HSE06 ΔSCF on r²SCAN+rVV10 geometries run on fluorinated (-111) surface of monoclinic HfO2 with 18.3 F atoms per nm², C atom (in CH3Al; bonded to 3 H and Al) of reacted AlHMe2 (split into CH3Al (on F) and CH4 (with no bond to the surface)), adsorbed at an areal density of 0.76/nm² (remark: not checked against measurements; the surface is metastable, as it has a lower form; other products may be lower) finished: core-level C 1s binding-energy shift (relative to C bonded to 3 H and Al in gaseous AlHMe2) = 1.19 eV
PBEsol ΔSCF on r²SCAN+rVV10 geometries run on bare zinc-blende ZnS(110), C atom (bonded to 3 H and N; one of 2 alike) of intact adsorbed SiMe3(NMe2), adsorbed at an areal density of 0.82/nm² (remark: not checked against measurements) finished: C 1s CLS (reference: C bonded to 3 H and 1 N in gaseous TMSDMA) = -0.28 eV
RPBE ΔSCF on r²SCAN+rVV10 geometries run on (2×2)-O/Ru(0001) (0.25 ML, hcp hollow), C atom (in CH3ClSi; bonded to 3 H and Si) of reacted SiMeCl3 (split into CH3ClSi (on O and Ru) and 2 × Cl (on Ru)), adsorbed at an areal density of 0.99/nm² (remark: not checked against measurements; other products may be lower) finished: core-level C 1s binding-energy shift (relative to C bonded to 3 H and Si in gaseous SiMeCl3, after adding the adsorbate-free surface's work function) = -1.99 eV
PBEsol ΔSCF on r²SCAN+rVV10 geometries run on bare 4H-SiC(11-20), C atom (in C5H7O2; bonded to H and 2 C, and to C of the surface) of reacted acetylacetone (enol) (split into C5H7O2 (on C and Si) and H (on C)), coverage 0.93 per nm² (remark: not checked against measurements; other products may be lower) finished: chemical shift ΔEb of the C 1s photoelectron line, taking C attached to H and 2 other C in gaseous acetylacetone as zero = -0.38 eV